Calculated properties

compound & symmetry & system & functional & remark & result \\
\hline
Cs2SnI6 & Fm-3m & -2% uniaxial strain along [001] & LDA & without LO-TO splitting & ω$_{max}$(Γ) 164 cm-1 \\
Na3LiS4 & P-3m1 & +2.4% biaxial strain in the (0001) plane & PBEsol & - & strain energy 5.326 meV atom⁻¹; ⟨σ$_∥$⟩ (tension positive) 1.772 GPa \\